DFT results

| crystal | space group | system | functional | result |
|---|---|---|---|---|
| rubidium niobate (RbNbO$_3$) | R3m, #160 | - | HSE | lowest optical phonon at the zone centre (negative if imaginary) 161.7 cm⁻¹ |
| In$_2$ZrF$_6$ | C2/m, #12 | +2% uniaxial strain along [100] | r²SCAN | lowest optical phonon at the zone centre (negative if imaginary) 33.00 cm⁻¹; mean electronic relative permittivity 3.163; long-wavelength refractive index (mean over directions) 1.779 |
| ZrWSi | Pnma, #62 | - | PET-OMat-S (machine-learned potential) | volume 17.0 Å³ per atom |
| NbVP | P$\bar{6}$2m, #189 | - | GGA-PBEsol | volume 13.6 Å³ per atom |